DFT results

Na<sub>2</sub>CN<sub>2</sub>(20-1) (#12), outermost layer N, subsurface Na
functional: DFT-r2SCAN
surface energy γ: 0.37 J/m2